DFT results

PW91 gives HfZr3O8 in Pmm2 (remark: doubtful: it includes the strain energy of another functional's geometry) a formation energy of -3.41 eV/atom.
DFT (PBE) gives iridium cobalt nickel silicide (IrCoNi2Si8) in R3m (6 GPa) a density of states within about 0.4 eV of the Fermi level of 0.220 states/eV per atom.